Task: estimate the DFT-LDA result for Rb2AgF5 (space group P4/mmm) (-0.5% uniaxial strain along [100]).
Answer: density of states N(E) averaged over approximately E_F ± 0.2 eV 0.555 states/eV per atom, energy relative to the unstrained structure -0.002 meV per atom and stress along the uniaxial loading direction (positive for tension) -0.203 GPa

Task: estimate the v2-sregTM result for Pt4CoAl5 (space group No. 123) (+1.5% shear deformation between [001] and [100]).
Answer: density of states N(E) averaged over approximately E_F ± 0.2 eV 0.337 states/eV per atom, degree of spin polarisation around E_F 7.14 % and highest spin moment of any atom 0.872 μ_B

Task: estimate the DFT-LDA result for Sn4B2TeSe (space group P-6m2).
Answer: density of states N(E) averaged over approximately E_F ± 0.2 eV 0.311 states/eV per atom

Task: estimate the HSE06 hybrid DFT result for Nb6AgAu3 (space group No. 38).
Answer: density of states N(E) averaged over approximately E_F ± 0.2 eV 0.514 states/eV per atom

Q: What does DFT (PBEsol) give for ordered NiGe0.5Si0.5 (space group No. 11) (ε_biax = -1% in the (001) plane)?
A: The density of states N(E) averaged over approximately E_F ± 0.2 eV is 0.279 states/eV per atom, the energy relative to the unstrained structure is 2.342 meV per atom and the average of the two in-plane principal stresses (tension taken as positive) is -2.936 GPa.

Q: What does HSE06 hybrid DFT give for BaPt2Sb2 (space group No. 139)?
A: The density of states N(E) averaged over approximately E_F ± 0.2 eV is 0.333 states/eV per atom.

Task: estimate the DFT (PBEsol) result for Ti6PtIn (space group Pm-3).
Answer: density of states N(E) averaged over approximately E_F ± 0.2 eV 1.210 states/eV per atom, arithmetic mean of the Voigt and Reuss shear moduli 61.33 GPa, Young's modulus E in the Hill approximation 160.9 GPa, elastic constant C11 245.2 GPa, elastic constant C12 90.89 GPa and elastic constant C44 52.58 GPa

Task: estimate the DFT (PBEsol) result for AuCu3 (space group No. 139) (+4.5% [001] uniaxial strain).
Answer: density of states N(E) averaged over approximately E_F ± 0.2 eV 0.281 states/eV per atom, average Fermi velocity 10.41 10⁵ m/s, energy relative to the unstrained structure 6.555 meV per atom and stress along the uniaxial loading direction (positive for tension) 4.118 GPa

Q: What does DFT (PBEsol) give for Ti5Fe4Ir (space group P4/mmm)?
A: The density of states N(E) averaged over approximately E_F ± 0.2 eV is 0.624 states/eV per atom, the degree of spin polarisation around E_F is 38.55 %, the arithmetic mean of the Voigt and Reuss shear moduli is 87.46 GPa, the Young's modulus E in the Hill approximation is 230.9 GPa, the elastic constant C11 is 360.8 GPa and the elastic constant C12 is 126.7 GPa.

Q: What does DFT (PBEsol) give for ErZnSn (space group No. 194)?
A: The density of states N(E) averaged over approximately E_F ± 0.2 eV is 2.520 states/eV per atom, the degree of spin polarisation around E_F is -85.87 % and the highest spin moment of any atom is 2.433 μ_B.

Task: estimate the r2SCAN meta-GGA result for LaBi2 (space group No. 63).
Answer: density of states N(E) averaged over approximately E_F ± 0.2 eV 0.478 states/eV per atom

Q: What does OFR2 give for β-Cr2N (space group P-31m)?
A: The density of states N(E) averaged over approximately E_F ± 0.2 eV is 1.059 states/eV per atom.

Q: What does r2SCAN meta-GGA give for Co3AgAl3 (space group No. 107)?
A: The density of states N(E) averaged over approximately E_F ± 0.2 eV is 0.647 states/eV per atom, the degree of spin polarisation around E_F is -47.54 % and the highest spin moment of any atom is 2.044 μ_B.

Task: estimate the r2SCAN meta-GGA result for Pd2Se3 (space group No. 148).
Answer: density of states N(E) averaged over approximately E_F ± 0.2 eV 0.491 states/eV per atom

Task: estimate the r2SCAN meta-GGA result for Sc2Cu2Sn (space group No. 127) (remark: doubtful: the k-mesh, or the interpolation on it, may be too coarse).
Answer: density of states N(E) averaged over approximately E_F ± 0.2 eV 0.413 states/eV per atom

Q: What does HSE06 hybrid DFT give for TiNb3W3Al (space group No. 146) (+1.5% [11-20] uniaxial strain, lateral dimensions fixed)?
A: The density of states N(E) averaged over approximately E_F ± 0.2 eV is 0.399 states/eV per atom, the energy relative to the unstrained structure is 4.125 meV per atom and the stress along the uniaxial loading direction (positive for tension) is 5.271 GPa.

Q: What does SOGGA give for SrCd5Bi4 (space group P-3m1) (-1% uniaxial strain along [11-20])?
A: The density of states N(E) averaged over approximately E_F ± 0.2 eV is 0.270 states/eV per atom.

Task: estimate the r2SCAN meta-GGA result for CoNi3Cu2 (space group No. 156) (+2.4% [11-20] uniaxial strain).
Answer: density of states N(E) averaged over approximately E_F ± 0.2 eV 0.871 states/eV per atom, degree of spin polarisation around E_F -65.00 % and highest spin moment of any atom 1.927 μ_B

Q: What does r2SCAN+D3(BJ) give for AsSe2 (space group No. 166)?
A: The density of states N(E) averaged over approximately E_F ± 0.2 eV is 0.513 states/eV per atom.

Q: What does TM give for VPd6In (space group No. 123) (at p = 5 GPa)?
A: The density of states N(E) averaged over approximately E_F ± 0.2 eV is 0.588 states/eV per atom, the degree of spin polarisation around E_F is 40.96 % and the highest spin moment of any atom is 0.842 μ_B.

Q: What does r2SCAN meta-GGA give for BiZnSbO (space group No. 129)?
A: The density of states N(E) averaged over approximately E_F ± 0.2 eV is 0.169 states/eV per atom.

Task: estimate the r2SCAN meta-GGA result for Mn2Fe5Co3 (space group No. 10).
Answer: density of states N(E) averaged over approximately E_F ± 0.2 eV 0.930 states/eV per atom, degree of spin polarisation around E_F -32.28 % and highest spin moment of any atom 2.803 μ_B

Q: What does DFT (PBEsol) give for CuInSe2 (space group No. 166) (biaxially strained by +3% in the (0001) plane, cell otherwise fixed)?
A: The density of states N(E) averaged over approximately E_F ± 0.2 eV is 0.543 states/eV per atom, the average Fermi velocity is 4.526 10⁵ m/s, the energy relative to the unstrained structure is 18.93 meV per atom and the average of the two in-plane principal stresses (tension taken as positive) is 4.739 GPa.

Q: What does AM05 give for Y3PdNiCuSi3 (space group P-6)?
A: The density of states N(E) averaged over approximately E_F ± 0.2 eV is 0.320 states/eV per atom.